DFT results

We ran GFN1-xTB (tight binding) on ordered InP0.5As0.5 (space group P-4m2) (+1% uniaxial strain parallel to [100]) and found that its E(ε) − E(0) is 0.467 meV/atom and its uniaxial stress σ (positive in tension) is 0.555 GPa.
When In5AlP4As2 (space group P3m1) (biaxial ε∥ = -3%, (0001) plane) is calculated with GFN1-xTB (tight binding), the E(ε) − E(0) is 17.60 meV/atom and the direction-averaged in-plane stress σip (positive for tension) is -3.716 GPa.
We ran PET-OMat-S (machine-learned potential) on Ti3Mo3Al2C4 (space group P3m1) (biaxial ε∥ = -1%, (10-10) plane) and found that its E(ε) − E(0) is 2.919 meV/atom and its direction-averaged in-plane stress σip (positive for tension) is -3.881 GPa.
When hexagonal Na3Sb (space group P63/mmc) (biaxial ε∥ = +1.5%, (0001) plane) is calculated with PBE+D3(BJ), the E(ε) − E(0) is 2.393 meV/atom and the direction-averaged in-plane stress σip (positive for tension) is 0.887 GPa.
When ordered In0.625Ga0.125Al0.25N (space group Cm) (biaxial ε∥ = -1.2%, (001) plane) is calculated with GFN1-xTB (tight binding), the E(ε) − E(0) is 1.899 meV/atom and the direction-averaged in-plane stress σip (positive for tension) is -1.657 GPa.
When MnFe3 (space group Pmm2) (+1.6% biaxial strain in the (010) plane, other dimensions held) is calculated with MEAM (force field), the E(ε) − E(0) is 6.616 meV/atom and the direction-averaged in-plane stress σip (positive for tension) is 5.333 GPa.
We ran PBEsol on WN2 (space group Fd-3m) (+1.5% uniaxial strain parallel to [001]) and found that its E(ε) − E(0) is 1.046 meV/atom and its uniaxial stress σ (positive in tension) is 0.901 GPa.
We ran MACE-MPA-0 (machine-learned potential) on Ag3Cu3Sn2 (space group Pmm2) (biaxial ε∥ = +1%, (001) plane) and found that its E(ε) − E(0) is 0.901 meV/atom and its direction-averaged in-plane stress σip (positive for tension) is 0.844 GPa.
We ran r2SCAN on wurtzite MgTe ((0001) in-plane biaxial strain of +2%, no out-of-plane cell relaxation) and found that its E(ε) − E(0) is 6.572 meV/atom and its direction-averaged in-plane stress σip (positive for tension) is 1.619 GPa.
When Ti3Ta3Al2C4 (space group P-3m1) (+1.5% [1-100]/[0001] shear strain) is calculated with PET-MAD-S 1.6 (machine-learned potential), the E(ε) − E(0) is 1.355 meV/atom and the shear stress σs is 2.211 GPa.
We ran GFN1-xTB (tight binding) on Ge2Si (space group C2/m) (-0.5% biaxial strain in the (001) plane) and found that its E(ε) − E(0) is 0.479 meV/atom and its direction-averaged in-plane stress σip (positive for tension) is -0.652 GPa.
When TiNbCuAl5 (space group P4/mmm) (biaxial ε∥ = +2%, (001) plane) is calculated with PET-MAD-S 1.6 (machine-learned potential), the E(ε) − E(0) is 9.500 meV/atom and the direction-averaged in-plane stress σip (positive for tension) is 4.776 GPa.
We ran vdW-DF2 on LiBiO2 (space group P4mm) (+4.5% biaxial strain in the (100) plane) (remark: doubtful: the cell's symmetry or starting geometry may have kept it from a lower structure) and found that its E(ε) − E(0) is -1.510 meV/atom and its direction-averaged in-plane stress σip (positive for tension) is -0.028 GPa.
We ran SCAN on ordered In0.5Ga0.5As0.5Sb0.5 (space group Pmm2) (biaxial ε∥ = +1.5%, (010) plane) and found that its E(ε) − E(0) is 4.222 meV/atom and its direction-averaged in-plane stress σip (positive for tension) is 1.682 GPa.
When Hg4Te3Se (space group P-43m) (+0.8% uniaxial strain along [110]) is calculated with PET-OMAD-S (machine-learned potential), the E(ε) − E(0) is 0.116 meV/atom and the uniaxial stress σ (positive in tension) is 0.188 GPa.
When PtNi3Cu2Al4 (space group P3m1) (biaxial ε∥ = +0.5%, (10-10) plane) is calculated with EAM (force field), the E(ε) − E(0) is 0.177 meV/atom and the direction-averaged in-plane stress σip (positive for tension) is 0.384 GPa.
When monoclinic BaBiO3 (space group C2/m) (-0.5% uniaxial strain parallel to [010]) is calculated with r2SCAN, the E(ε) − E(0) is 0.193 meV/atom and the uniaxial stress σ (positive in tension) is -0.737 GPa.
When CaCo2O4 (space group Cmcm) (biaxial ε∥ = -1.5%, (001) plane) is calculated with MACE-MPA-0 (machine-learned potential), the E(ε) − E(0) is 2.419 meV/atom and the direction-averaged in-plane stress σip (positive for tension) is -2.396 GPa.
We ran CHGNet 0.3.0 (machine-learned potential) on Si6C5Ge (space group Cm) (-0.8% uniaxial strain parallel to [001]) and found that its E(ε) − E(0) is 0.385 meV/atom and its uniaxial stress σ (positive in tension) is -1.218 GPa.
We ran PET-MAD-S 1.6 (machine-learned potential) on LaYAl2O6 (space group R32) (biaxial ε∥ = -2%, (0001) plane) and found that its E(ε) − E(0) is 12.71 meV/atom and its direction-averaged in-plane stress σip (positive for tension) is -9.951 GPa.
When PbO (space group Pmn21) (-0.75% biaxial strain in the (010) plane) is calculated with rev-vdW-DF2, the E(ε) − E(0) is 0.687 meV/atom and the direction-averaged in-plane stress σip (positive for tension) is -0.566 GPa.
When quartz (SiO2) (space group P3221) (+2.4% uniaxial strain parallel to [0001]) is calculated with SevenNet-0+D3(BJ) (machine-learned potential), the E(ε) − E(0) is 2.097 meV/atom and the uniaxial stress σ (positive in tension) is 2.226 GPa.
When wurtzite MgO ((0001) in-plane biaxial strain of +2.25%, no out-of-plane cell relaxation) is calculated with PBE, the E(ε) − E(0) is 10.09 meV/atom and the direction-averaged in-plane stress σip (positive for tension) is 5.835 GPa.
When AlSb (biaxial ε∥ = +1.2%, (111) plane) is calculated with PET-OMAD-S (machine-learned potential), the E(ε) − E(0) is 2.922 meV/atom and the direction-averaged in-plane stress σip (positive for tension) is 1.340 GPa.
We ran PBEsol on In5GaNAs5 (space group Cm) (+0.75% uniaxial strain parallel to [001]) and found that its E(ε) − E(0) is 0.230 meV/atom and its uniaxial stress σ (positive in tension) is 0.428 GPa.
When Al6Ga2P7N (space group Cm) (+4.5% shear strain between [001] and [010]) is calculated with r2SCAN (remark: doubtful: it includes the strain energy of another functional's geometry), the E(ε) − E(0) is 5.564 meV/atom.
When TiSnS4 (space group Pc) ((001) in-plane biaxial strain of +2.4%, no out-of-plane cell relaxation) is calculated with PBEsol, the E(ε) − E(0) is 7.259 meV/atom and the direction-averaged in-plane stress σip (positive for tension) is 2.526 GPa.
When V2B3 (space group Cmcm) (+3% [001]/[010] shear strain) is calculated with PET-OMat-S (machine-learned potential), the E(ε) − E(0) is 5.579 meV/atom and the shear stress σs is 7.174 GPa.
We ran rev-vdW-DF2 on ordered Hf0.5Zr0.25Ti0.25Se2 (space group P-3m1) (biaxial ε∥ = +2.4%, (0001) plane) and found that its E(ε) − E(0) is 10.32 meV/atom and its direction-averaged in-plane stress σip (positive for tension) is 2.873 GPa.
When rock-salt NaBr (space group Fm-3m) (biaxial ε∥ = +4.5%, (001) plane) is calculated with r2SCAN+D4, the E(ε) − E(0) is 12.25 meV/atom and the direction-averaged in-plane stress σip (positive for tension) is 1.947 GPa.
We ran CHGNet 0.3.0 (machine-learned potential) on Ti3VSi8 (space group C222) (biaxial ε∥ = +2%, (001) plane) and found that its E(ε) − E(0) is 5.170 meV/atom and its direction-averaged in-plane stress σip (positive for tension) is 2.783 GPa.
When TaP (space group I41md) (-4.5% [100] uniaxial strain, lateral dimensions fixed) is calculated with PET-OMAD-S (machine-learned potential), the E(ε) − E(0) is 36.14 meV/atom and the uniaxial stress σ (positive in tension) is -17.54 GPa.